DFT results

Formula & Symmetry & Theory & Result \\
\hline
MnPbO$_{3}$ & Pnma, orthorhombic & r2SCAN+U & maximum magnetic moment on an individual atom 2.56 Bohr magnetons; magnetisation μ$_{0M}$ 0.00 T; magnetic energy difference ΔE = E$_{other}$ − E$_{FM}$ (lowest-energy other order) -75 meV per magnetic atom \\
Al3AsO6 & P21/m & r2SCAN+rVV10 & ΔH$_{f}$ -2.8 eV/atom \\
Ru$_{2}$CaP$_{2}$ & I4/mmm, tetragonal & r2SCAN+rVV10 & magnetization M 0.0 μ_B/atom \\
MnTi3N3 & P4/mmm & r²SCAN & theoretical VBM–CBM gap 0.0 eV \\